* trigonal SrBaNI (P-3m1): MS2 (remark: doubtful: it includes the strain energy of another functional's geometry) E_f -1.2 eV per atom
* Hf3BC3 (P4/mmm): PBEsol E_f -0.8 eV per atom